{"formula": "RhPd₂ intermetallic", "sg": "P4/nmm", "xc": "DFT-r2SCAN", "remark": "the magnetic order is undecided", "net spin moment [μB/atom]": 0.3}
{"formula": "CsFe3Mo2O11", "sg": "P321", "xc": "r2SCAN+U", "net spin moment [μB/atom]": 0.0}